pristine (100) surface of TiN, H2 adsorbed on a full inhibitor layer of octylphosphonic acid (bound by OctPO3H2 → PC8H18O3* + ½ H2; 5.0 per nm²), 1.78 nm² periodic slab model / rev-vdW-DF2//r2SCAN+rVV10 (remark: r2SCAN+rVV10 missed its lab check on layers' densities and losses) / molecular adsorption energy (negative if bound) -0.07 eV
amorphous HfO2 with 6.7 OH per nm², trimethylindium adsorbed on a full inhibitor layer of aniline (bound by aniline + OH* → C6H6N* + H2O; 4.2 per nm²), less one molecule per cell,, 1.19 nm² cell / rev-vdW-DF2//r2SCAN+rVV10 (remark: not checked against measurements; one patch of a glass that a learned potential made) / molecular adsorption energy (negative if bound) -0.62 eV
W(110), with half a layer of O in threefold hollows (2×1), bis(ethylcyclopentadienyl)ruthenium adsorbed, 1.13 nm² cell / r2SCAN+rVV10 (remark: not checked against measurements) / molecular adsorption energy (negative if bound) -1.05 eV
α-cristobalite SiO2(101) with 4.9 NH2 per nm², tricarbonyl(trimethylenemethane)ruthenium adsorbed, 1.63 nm² cell / r2SCAN+rVV10 (remark: not checked against measurements; the slab has a lower form; the surface is metastable, as it has a lower form) / molecular adsorption energy (negative if bound) -0.57 eV
clean (0001) surface of ruthenium, trihydrido(trimethylamine)aluminium adsorbed on a full inhibitor layer of butanethiol (bound by BuSH → C4H9S* + ½ H2; 5.7 per nm²), less one molecule per cell,, 1.57 nm² periodic slab model / optB88-vdW//r2SCAN+rVV10 (remark: not checked against measurements) / molecular adsorption energy (negative if bound) -0.64 eV